First-principles data

With HSE06-D3(BJ)//r2SCAN+rVV10, we obtain for the reaction O-H* + HfCp(OMe)3 → O-Hf(C5H5)(OMe)2* + MeOH (HfCp(OMe)3 = (cyclopentadienyl)trimethoxohafnium) at a full inhibitor layer of (dimethylamino)trimethylsilane (bound by SiMe3(NMe2) + H* → SiC3H9* + C2H7N; 2.5 per nm²) on amorphous HfO2 with 6.7 OH per nm² (1.19 nm² cell) (remark: not checked against measurements; one patch of a glass that a learned potential made) a transition-state energy relative to the separated reactants of 0.13 eV, an activation barrier from the adsorbed state of 1.12 eV, a shift of the transition-state energy by the inhibitor, inhibited less uninhibited surface, each at its best site of 2.07 eV, an energy of the adsorbed products relative to the separated reactants of -0.05 eV and an energy of the separated products relative to the separated reactants of -0.14 eV.